We ran DFT (LDA) on Y2Sc3N5(100) [C2/m] (14.3 Å film) (remark: doubtful: the gap is so narrow that the bands may be crossed or inverted) and found that its calculated smallest direct gap is 0.144 eV.
We ran revTPSS on ordered Cd0.5Hg0.5S(110) [Pmn21] (14.6 Å film) and found that its ionization potential is 5.7 eV.
When a freestanding sheet of VSnS4 [C2/m] (2 layers) is calculated with DFT (LDA) (remark: doubtful: the cells may differ in a second way, such as a distortion that only some of them made, so their differences needn't come from the stated change), the magnetic moment is 0.1 Bohr magnetons per atom.
When a neutral silicon self-interstitial in Ge5Si [Imm2] (under -0.75% of biaxial strain in the (001) plane, 54-atom cell, Ge-rich) is calculated with DFT (LDA) (remark: doubtful: it includes the strain energy of another functional's geometry), the energy of formation is 3.5 eV.